Simulation summary

Compound	System	Theory	Remark	Core-level Ga 2p3/2 binding-energy shift (relative to the substrate's own line) [eV]
GaAs(110) (clean surface)	surface Ga atom (bonded to 3 As, and to C of the adsorbate; 0.1 Å below the adsorbate-free surface's top heavy atom) beside reacted InMe3 (split into C2H6In (on As) and CH3 (on Ga)), coverage 0.74 per nm²	HSE06 ΔSCF on r²SCAN+rVV10 geometries	its lab check passed, but had no case like this; other products may be lower	-0.43